DFT (r2SCAN) predicts that a neutral tantalum vacancy (site 3 of 3) in Ta3Nb2TiC6 in No. 1 (24-atom cell) has a density of states within about 0.4 eV of the Fermi level of 0.262 states/eV per atom. DFT (LDA) predicts that Au substituting for Cu (4-fold site) in Sr2AgCu3As4 in C222 (1 in 9) has a density of states within about 0.4 eV of the Fermi level of 0.348 states/eV per atom. r2SCAN-L predicts that Cr5Al6 in Immm (remark: not the ground state) has a density of states within about 0.4 eV of the Fermi level of 0.503 states/eV per atom, a spin polarisation near the Fermi level of -1.42 % and a largest spin moment on one atom of 2.917 μB. DFT (r2SCAN) gives substitutional silver on the palladium site (site 1 of 7) in Pd14ZnAs in No. 38 (1 in 28) a density of states within about 0.4 eV of the Fermi level of 0.989 states/eV per atom. HSEsol+SOC predicts that La6NbO12 in No. 148 has a density of states within about 0.4 eV of the Fermi level of 0.612 states/eV per atom. OFR2 predicts that neutral palladium on the gold site (site 2 of 2) in PdAu4Ag5 in No. 123 (40-atom cell) has a density of states within about 0.4 eV of the Fermi level of 0.329 states/eV per atom. OFR2 predicts that La9In3C2 in No. 164 has a density of states within about 0.4 eV of the Fermi level of 0.835 states/eV per atom. DFT (r2SCAN) gives Sc6S2Se in C2/m a density of states within about 0.4 eV of the Fermi level of 0.882 states/eV per atom. r2SCAN+D3(BJ) predicts that ordered TaWS1.5Se2.5 in No. 6 has a density of states within about 0.4 eV of the Fermi level of 0.359 states/eV per atom. vdW-DF-cx gives MoRh6Ga in No. 123 a density of states within about 0.4 eV of the Fermi level of 0.749 states/eV per atom. DFT (PBEsol) gives a neutral cobalt vacancy in CoZnSb in No. 216 (24-atom cell) a density of states within about 0.4 eV of the Fermi level of 0.692 states/eV per atom. rev-vdW-DF2 gives substitutional bromine on the selenium site in Sc5Se4 in No. 87 (1 in 12) a density of states within about 0.4 eV of the Fermi level of 0.862 states/eV per atom. hybrid DFT (HSE06) gives Co substituting for Ir in CaIrP in P213 (1 in 8) a density of states within about 0.4 eV of the Fermi level of 0.187 states/eV per atom. rVV10 gives a neutral sulfur vacancy (site 7 of 8) in WTiMo2S8 in No. 156 (36-atom cell) a density of states within about 0.4 eV of the Fermi level of 0.232 states/eV per atom. LDA (VWN) gives substitutional cadmium on the palladium site in L12 TiPd3 (1 in 24) a density of states within about 0.4 eV of the Fermi level of 1.175 states/eV per atom. hybrid DFT (HSE06) predicts that substitutional sulfur on the selenium site (site 1 of 2) in Y4ZnSe3 in No. 139 (1 in 12) has a density of states within about 0.4 eV of the Fermi level of 0.368 states/eV per atom.